Computed values

compound, space group, system, method, remark, result
ZrTiN2, P4/mmm, "neutral Zr vacancy, 32-atom cell", GGA-PBE, -, density of states within about 0.4 eV of the Fermi level 0.389 states/eV per atom
MnNiGa, P63/mmc, "Cu incorporated on the Mn sublattice, 1 in 12", GGA-PBEsol, -, density of states within about 0.4 eV of the Fermi level 0.644 states/eV per atom; spin polarisation near the Fermi level -25.43 %; net spin moment of the cell 34.6 μB; largest spin moment on one atom 3.072 μB
RuZnB4, Pmm2, "neutral Ru vacancy, 24-atom cell", GGA-PBE, -, density of states within about 0.4 eV of the Fermi level 0.355 states/eV per atom
MnFe2Pd4Ni5, Pmm2, "Co incorporated on the Ni sublattice (next to 4 Fe, 4 Ni and 4 Pd), 20% Co", r²SCAN, -, density of states within about 0.4 eV of the Fermi level 0.572 states/eV per atom; spin polarisation near the Fermi level -52.21 %; net spin moment of the cell 16.05 μB; largest spin moment on one atom 3.746 μB
Na2Au2PbGe, Cm, "neutral B interstitial, 24-atom cell", r²SCAN, -, density of states within about 0.4 eV of the Fermi level 0.245 states/eV per atom
Hf3WAl2C2, P3m1, -, GGA-PBEsol, -, density of states within about 0.4 eV of the Fermi level 0.349 states/eV per atom
Ge2PbC3, P3m1, -, WC, -, density of states within about 0.4 eV of the Fermi level 0.171 states/eV per atom
RuCo2NiSi8, Cm, -, r²SCAN, -, density of states within about 0.4 eV of the Fermi level 0.319 states/eV per atom
Zr2TiPdSi4, Pm, -, GGA-PBE, -, density of states within about 0.4 eV of the Fermi level 0.550 states/eV per atom
Ag3Cu3Sn2, Pm, "neutral Sn-on-Ag antisite (site 1 of 3), 32-atom cell", r²SCAN, -, density of states within about 0.4 eV of the Fermi level 0.238 states/eV per atom
CuAlTe2, R3m, -, LDA, -, density of states within about 0.4 eV of the Fermi level 0.134 states/eV per atom
ZrMo3Te8, Pm, -, r2SCAN+SOC, -, density of states within about 0.4 eV of the Fermi level 0.477 states/eV per atom
Mg7Li, P-6m2, -, GGA-PBEsol, -, density of states within about 0.4 eV of the Fermi level 0.384 states/eV per atom
Nb2S3Se, P3m1, -, PBE+D3(BJ), doubtful, density of states within about 0.4 eV of the Fermi level 0.690 states/eV per atom
Zr3TiN4, P4/mmm, "Hf incorporated on the Zr sublattice (site 1 of 2), under +0.75% of biaxial strain in the (001) plane, 1 in 12", GGA-PBE, -, density of states within about 0.4 eV of the Fermi level 0.392 states/eV per atom
W3VS8, P-6m2, -, PBE+D3(BJ), -, density of states within about 0.4 eV of the Fermi level 0.157 states/eV per atom; spin polarisation near the Fermi level -22.56 %; largest spin moment on one atom 0.728 μB
Zr5Bi3As, P63/mcm, "neutral vacant As site, 36-atom cell", LDA, -, density of states within about 0.4 eV of the Fermi level 0.623 states/eV per atom
NaTlIn2C2, P-6m2, -, r²SCAN, -, density of states within about 0.4 eV of the Fermi level 0.228 states/eV per atom
RbKBa6, P-6m2, -, GGA-PBEsol, -, density of states within about 0.4 eV of the Fermi level 1.582 states/eV per atom
CoNi3Si2, Pmc21, "As substituting for Si (next to 4 Co and 6 Ni), 1 in 8", GGA-PBEsol, -, density of states within about 0.4 eV of the Fermi level 0.493 states/eV per atom
HfTaSe4, P-3m1, "neutral Hf vacancy, 24-atom cell", rev-vdW-DF2, -, density of states within about 0.4 eV of the Fermi level 0.607 states/eV per atom
La2ThIr3Cd3, Amm2, -, GGA-PBEsol, -, density of states within about 0.4 eV of the Fermi level 0.590 states/eV per atom; energy of mixing from ThIrCd and LaIrCd in the P-62m structure -12.56 meV/atom
cubic double perovskite Ba2NaOsO6, -, -, GGA-PBE, doubtful, density of states within about 0.4 eV of the Fermi level 0.394 states/eV per atom; spin polarisation near the Fermi level 33.25 %
NbTaTi2Si4, Pmmm, -, WC, -, density of states within about 0.4 eV of the Fermi level 0.514 states/eV per atom